{"formula": "monoclinic HfO2", "sg": "#14", "case": "oxygen divacancy, charge -1, spin 1/2, on the O site with 4 Hf at a mean 2.20 Å and the O site with 4 Hf at a mean 2.20 Å, about Ci symmetry, nucleus: O with 3 Hf at 2.03 to 2.11 Å, 3.6 Å from the atom with the most spin, mean of 2 alike", "xc": "DD-PBE0 on HSE06 geometries", "isotropic ¹⁷O hyperfine constant A_iso [MHz]": -5.24, "anisotropic part b of the ¹⁷O hyperfine interaction (A∥ = a_iso + 2b) [MHz]": -1.88, "e²qQ/h for ¹⁷O [MHz]": 0.80, "net spin within the atom's Voronoi cell [electrons]": 0.033}
{"formula": "monoclinic ZrO2", "sg": "#14", "case": "defect pair of a native O interstitial and a native O interstitial, charge +1, spin 1/2, about C1 symmetry, nucleus: O with 1 O at 1.36 Å and 3 Zr at 2.20 to 2.39 Å, 1.36 Å from the atom with the most spin", "xc": "PBEsol on HSE06 geometries", "isotropic ¹⁷O hyperfine constant A_iso [MHz]": -9.20, "anisotropic part b of the ¹⁷O hyperfine interaction (A∥ = a_iso + 2b) [MHz]": -29.4, "e²qQ/h for ¹⁷O [MHz]": -14.2, "net spin within the atom's Voronoi cell [electrons]": 0.161}